Calculated properties

| Formula | Symmetry | System | Theory | Result | experiment |
|---|---|---|---|---|---|
| CuBSe2 | P3m1 | - | DFT-r2SCAN | density of states within about 0.2 eV of the Fermi level 0.211 states/eV per atom; mean Fermi velocity 3.368 10⁵ m/s | - |
| NiAs-type nickel sulphide | - | [1-100] axis strained uniaxially by +1.5% | DFT (LDA) | density of states within about 0.2 eV of the Fermi level 0.650 states/eV per atom; mean Fermi velocity 3.355 10⁵ m/s; energy relative to the unstrained cell 0.867 meV/atom; uniaxial stress, positive in tension 1.434 GPa | - |
| L12 CrPt3 | Pm-3m | - | DFT-r2SCAN | density of states within about 0.2 eV of the Fermi level 1.247 states/eV per atom; spin polarisation near the Fermi level 50.64 %; largest spin moment on one atom 3.087 μB | ordered moment = 2.22 μB (for Cr, 300 K, ordered alloy) |
| ordered Zr0.25Ti0.75Si0.5Ge0.5 | Pmm2 | at 4 GPa | DFT (LDA) | density of states within about 0.2 eV of the Fermi level 0.522 states/eV per atom | - |